{"compound": "tetragonal Nb2RuNiSn2", "space_group": "No. 122", "method": "PBEsol", "remark": "without LO-TO splitting", "top zone-centre optical mode [cm⁻¹]": 249}
{"compound": "rhombohedral RbWF6", "space_group": "No. 148", "system": "in the RbCrF6 lattice", "method": "HSE06", "remark": "without LO-TO splitting", "top zone-centre optical mode [cm⁻¹]": 706}
{"compound": "In2PSb", "space_group": "C2/m", "method": "PET-OMat-S (machine-learned potential)", "remark": "without LO-TO splitting", "top zone-centre optical mode [cm⁻¹]": 171}
{"compound": "tetragonal LaCuBN", "space_group": "No. 129", "method": "PET-OMAD-S (machine-learned potential)", "remark": "without LO-TO splitting", "top zone-centre optical mode [cm⁻¹]": 1148}
{"compound": "tetragonal Ba2TaSnO6", "space_group": "No. 123", "system": "pressure: 8 GPa", "method": "PBEsol", "remark": "without LO-TO splitting", "top zone-centre optical mode [cm⁻¹]": 652}
{"compound": "orthorhombic ordered Ge0.25Sn0.625Si0.125", "space_group": "No. 35", "system": "ε_biax = -1.5% in the (001) plane", "method": "SevenNet-0 (machine-learned potential)", "remark": "without LO-TO splitting", "top zone-centre optical mode [cm⁻¹]": 338}
{"compound": "Sr2SeI2", "space_group": "P-3m1", "method": "PET-OMAD-S+D3(BJ) (machine-learned potential)", "remark": "without LO-TO splitting", "top zone-centre optical mode [cm⁻¹]": 172}
{"compound": "trigonal BaIrRhO6", "space_group": "No. 149", "system": "-0.5% [0001] uniaxial strain", "method": "SevenNet-0 (machine-learned potential)", "remark": "without LO-TO splitting", "top zone-centre optical mode [cm⁻¹]": 594}